Computed values

[BEEF-vdW, on RPBE's structures] orthorhombic NiAs2 (Pbca), (001) facet: ΔE_ads of H* (DFT, BEEF-vdW) = 0.25 eV